Simulation summary

At the DFT-r2SCAN level, rhenium molybdenum tungsten sulfide (ReMoWS$_{9}$) (P3m1, #156) shows a computed energy gap of 0.00 eV.

According to GW (G0W0@PBE), SiGe (P-6m2) (-1% biaxial strain in the (10-10) plane) has a computed minimum direct band gap of 1.019 eV.

At the rVV10 level, PdWS$_{2}$Se$_{2}$ (Cm, #8) shows a volume of 21.0 A^3/atom.

At the r2SCAN+rVV10 level, Ti$_{2}$SSe$_{3}$ (P$\bar{3}$m1, #164) (P$\bar{3}$m1 configuration, 12% heteroatomic pairs) shows a computed energy gap of 0.00 eV.